At the HSE06+D3 level, CdInGaTe<sub>4</sub> [#82] shows a magnetic moment per atom of 0.00 μ_B/atom.
According to r²SCAN, Na3VO4 [Pmn21] has a mass per unit volume of 2.60 g/cm^3 and a cohesive energy of 4.75 eV per atom. When Na3VO4 (cubic) is measured, the density is 2.722 g/cm³.